Computed values

K2NaP in F-43m by GGA-PBEsol (remark: without LO-TO splitting) → top optical phonon 166 cm-1
BaCaZnBi2 in Cmc21, +1% biaxial strain in the (001) plane by PET-OMAD-S+D3(BJ) (machine-learned potential) (remark: without LO-TO splitting) → top optical phonon 229 cm-1
ScCdGaAl in Pmmm by GGA-PBEsol (remark: without LO-TO splitting) → top optical phonon 290 cm-1
Sr4CdPbP2As2 in Pm by r2SCAN meta-GGA (remark: without LO-TO splitting) → top optical phonon 305 cm-1
Mg3PI3 in Pm by GGA-PBEsol (remark: without LO-TO splitting) → top optical phonon 414 cm-1
Ag3HfF7 in Cm by r2SCAN meta-GGA (remark: without LO-TO splitting) → top optical phonon 555 cm-1
In4GaAsSb4 in Imm2 by GGA-PBEsol (remark: without LO-TO splitting) → top optical phonon 205 cm-1
Nb2CrMn in Fm-3m, +1% uniaxial strain along [001] by r2SCAN meta-GGA (remark: without LO-TO splitting) → top optical phonon 268 cm-1
Pb5SSe3Te in I4mm, -2.25% uniaxial strain along [001] by r2SCAN meta-GGA (remark: without LO-TO splitting) → top optical phonon 198 cm-1
RbNbTe2 in P-6m2 by r2SCAN meta-GGA (remark: without LO-TO splitting) → top optical phonon 251 cm-1
LaH2I in R-3m, +4.5% shear strain between [11-20] and [1-100] by PET-MAD-S 1.6+D3(BJ) (machine-learned potential) (remark: without LO-TO splitting) → top optical phonon 1044 cm-1
VWGe4 in C2/m by r2SCAN meta-GGA (remark: without LO-TO splitting) → top optical phonon 274 cm-1
Ba2PdCuSb2 in P-6m2 by GGA-PBEsol (remark: without LO-TO splitting) → top optical phonon 199 cm-1
Cu3PO4 in P-43m by GGA-PBEsol (remark: without LO-TO splitting) → top optical phonon 936 cm-1
NaBeSb in P-6m2 by AM05 (remark: without LO-TO splitting) → top optical phonon 538 cm-1
LiMoOsGa in F-43m by r2SCAN meta-GGA (remark: without LO-TO splitting) → top optical phonon 443 cm-1